Computed values

With HSE06, we obtain for a Si vacancy near the interface of pseudomorphic Si0.75Ge0.25 on Si(001) (3.4 Å into the Si0.75Ge0.25 from interface 1, at a site bonded to 4 Si) (remark: one site in one model) an integrated spin density in charge state -2 of 0.00 Bohr magnetons and a d_min(Si–Si) across the vacancy, q = -2 of 2.51 Å.
Calculations on MoO2Cl2 adsorbed on a full inhibitor layer of 3-hexyne (bound by hexyne → C6H9* + ½ H2; 3.0 per nm²), less one molecule per cell, on bare Pt(111) (1.67 nm² cell) with transition-state theory on r2SCAN+rVV10 (remark: not checked against measurements; with estimated vibrations) yield an Arrhenius Ea for molecular desorption at 400 °C of 1.47 eV, a log10 of the desorption prefactor of the molecularly adsorbed species in s⁻¹ at 400 °C of 17.4, a log10 of the first-order rate constant for molecular desorption in s⁻¹ at 250 °C of 3.2, a log10 of the first-order rate constant for molecular desorption in s⁻¹ at 400 °C of 6.4 and a log10 of the first-order rate constant for molecular desorption in s⁻¹ at 550 °C of 8.4.
With BEEF-vdW on rescaled rev-vdW-DF2 geometries, we obtain for Si-terminated CoSi2(111) with one Co atom 0.7 Å below the surface replaced by C (remark: the same calculation in rev-vdW-DF2 missed its lab check on pure metals; the thin clean slab is slightly more stable with its upper planes slid) a substitution energy with C referenced to gas-phase CH4 minus 2 H2 and Co to ferromagnetic bulk Co of 4.00 eV and an energy of the impurity at this site relative to the same kind of site 3.8 Å deep (negative means more stable here) of -0.34 eV.
Calculations on Ta at the (10-11)[1-210] symmetric tilt grain boundary of hcp Ru (area per solute atom of 0.66 nm²) with r²SCAN (remark: only its sign was checked against measurements) yield a change in Griffith work of interfacial separation per solute atom (Rice-Wang, negative if embrittling), solute at the energetically preferred site on either fracture surface of 0.05 eV and a change in the Griffith work of interfacial separation due to the solute (most stable site on either fracture surface) of 0.01 J m-2.